Calculated properties

When the reactant complex of the gas-phase protolysis CoCl2 + (CH3)3CNH2 → Co((CH3)3CNH)Cl + HCl (quartet) is calculated with ωB97X-D3(BJ), the hydrogen–chlorine distance for the bond that the reaction forms is 2.96 Å and the bond order (Mayer) of the H–Cl bond formed on going from reactants to products is 0.03.
We ran ωB97X-D3(BJ) on the saddle point for the gas-phase GeCl(OH)3 + H2O → Ge(OH)4 + HCl protonolysis reaction (S = 0 pathway) and found that its length of the forming H–Cl bond is 1.89 Å and its forming-bond H-Cl Mayer BO is 0.25.
When the pre-reaction complex of the gas-phase protolysis VCl4 + N2H4 → V(NH2NH)Cl3 + HCl (spin doublet) is calculated with ωB97X-D3(BJ), the hydrogen–chlorine distance for the bond that the reaction forms is 2.66 Å and the bond order (Mayer) of the H–Cl bond formed on going from reactants to products is 0.03.